According to GGA-PBEsol, a neutral Ca monovacancy (V$_\text{Ca}$) in SrCaRu$_{2}$Ge$_{2}$ [P4mm, No. 99] (24-atom cell) has a N(E) within ~0.4 eV of E$_{F}$ of 0.561 states/eV per atom. According to r2SCAN+SOC, a neutral Pt vacancy in Sr2CaPt6PdB2 [P-1] (36-atom cell) has a N(E) within ~0.4 eV of E$_{F}$ of 0.254 states/eV per atom. According to r2SCAN-L, Hf$_{3}$Zr$_{2}$C$_{2}$N$_{3}$ [I4mm, No. 107] has a N(E) within ~0.4 eV of E$_{F}$ of 0.254 states/eV per atom. At the HSE level, Sc$_{6}$Sn$_{2}$N [Fm$\bar{3}$m, No. 225] shows a N(E) within ~0.4 eV of E$_{F}$ of 0.852 states/eV per atom. At the HSE level, Cu replacing Ag (Cu$_\text{Ag}$) in B11 TiAg [P4/nmm, No. 129] (1 in 16) shows a N(E) within ~0.4 eV of E$_{F}$ of 0.317 states/eV per atom. According to LDA, Ta$_{3}$W$_{3}$S$_{6}$SbTe$_{5}$ [Cm, No. 8] (far pair) has a N(E) within ~0.4 eV of E$_{F}$ of 0.507 states/eV per atom. At the HSE level, Y substituting for In in TiAl3-type Pd3In [I4/mmm] (12.5% Y) shows a N(E) within ~0.4 eV of E$_{F}$ of 0.285 states/eV per atom. At the OFR2 level, P replacing Se (P$_\text{Se}$) (4-fold site) in Bi$_{5}$Se$_{8}$ [F$\bar{4}$3m, No. 216] (12.5% P) (remark: doubtful: the average over energy may be far from the value at the Fermi level itself, and can even change the other way) shows a N(E) within ~0.4 eV of E$_{F}$ of 0.470 states/eV per atom. According to BLYP, Al substituting for Sn (site 2 of 4) in Au6CuInSn8 [P-3m1] (1 in 24) (remark: doubtful) has a N(E) within ~0.4 eV of E$_{F}$ of 0.353 states/eV per atom. According to GGA-PBEsol, Sn replacing Sb (Sn$_\text{Sb}$) in CuSbAs$_{2}$ [I$\bar{4}$2d, No. 122] (1 in 8) has a N(E) within ~0.4 eV of E$_{F}$ of 0.217 states/eV per atom. At the r2SCAN+SOC level, As substituting for Sn in CaPtSn [P31m] (1 in 9) shows a N(E) within ~0.4 eV of E$_{F}$ of 0.425 states/eV per atom. According to rSCAN, Zr$_{3}$N$_{2}$ [R$\bar{3}$c, No. 167] has a N(E) within ~0.4 eV of E$_{F}$ of 0.473 states/eV per atom. At the GGA-PBEsol level, a neutral Au antisite on the Ni site (Au$_\text{Ni}$) (site 2 of 3) in Ni$_{3}$Au$_{3}$InSn$_{5}$ [P3m1, No. 156] (36-atom cell) shows a N(E) within ~0.4 eV of E$_{F}$ of 0.425 states/eV per atom. According to optB88-vdW, a neutral N interstitial defect (N$_\text{i}$) in HfCo$_{4}$Ag [F$\bar{4}$3m, No. 216] (24-atom cell) has a N(E) within ~0.4 eV of E$_{F}$ of 1.209 states/eV per atom, a spin polarisation near the Fermi level of -48.10 %, a total magnetization of the cell of 14.34 μ_B and a largest single-site spin moment (m$_{max}$) of 1.222 μ_B. According to r2SCAN+D3(BJ), V substituting for Ti in TiMoGe4 [C2/m] (1 in 6) has a N(E) within ~0.4 eV of E$_{F}$ of 0.350 states/eV per atom. At the OFR2 level, Sc$_{3}$Cu$_{4}$Ge$_{4}$ [Immm, No. 71] shows a N(E) within ~0.4 eV of E$_{F}$ of 0.256 states/eV per atom.